First-principles data

hexagonal Na4Ra2SnAs4 in P6_3cm, hexagonal by r2SCAN+rVV10 → magnetic moment 0.00 μB per atom
monoclinic Ti2Ni5Pt in C2/c, monoclinic by DFT-r2SCAN → formation energy from the elements -0.55 eV/atom